{"compound": "surface reaction cyclo[CH2CH2CH2CH2CH2CH2CH2CH2](ads) → cyclo[CH2CH2CH2CH2CH2CH2CH2CH](ads) + H(ads) on PtSi(011) (Si termination, b < a < c setting)", "method": "RPBE//rev-vdW-DF2", "remark": "the reactant is unbound in this method, so this means little", "activation energy from the adsorbed reactant [eV]": 1.44}
{"compound": "homogeneous gas reaction in which MoO2F2 and AlCl3 swap ligands to yield MoO2ClF and AlCl2F", "method": "ωB97X-D3(BJ)", "distance between the newly bonded Mo and Cl atoms in the first product [Å]": 2.24, "Mo–Cl Mayer bond order in the first product (new bond)": 0.99, "q_Mo (Hirshfeld, product 1) [e]": 0.99, "interatomic distance R(Al-F) of the newly created bond in the second product [Å]": 1.64, "BO_Mayer(Al–F) of the new bond in product 2": 1.15, "q_Hirshfeld(Al) in product 2 [e]": 0.64}
{"compound": "hexagonal La2O3", "space_group": "P-3m1", "system": "hydrogen interstitial, net spin moment: 1 μB for charge 0, 0 μB for charge -1, metastable defect configuration for charge 0", "method": "DFT-r2SCAN", "remark": "one charge is never the lowest (negative U)", "generalised configuration coordinate offset ΔQ between the 0 and -1 charge states [amu^½ Å]": 3.15, "maximum atomic displacement between charge states 0 and -1 [Å]": 0.09}
{"compound": "amorphous 5:1:3 indium-gallium-zinc oxide", "system": "O atom (bonded to 3 In; 2.97 Å from the defect) at an O vacancy holding two H (charge 0; as two H on metals; the missing O was bonded to 3 In and 1 Zn; nearest metals In at 2.0 Å, In at 2.5 Å, Zn at 2.5 Å, In at 2.7 Å and In at 2.8 Å)", "method": "HSE06 on r2SCAN geometries", "remark": "such values missed their lab check; a learned potential made the glass; includes a lasting rearrangement of the glass", "¹⁷O quadrupolar coupling constant C_Q [MHz]": 4.86}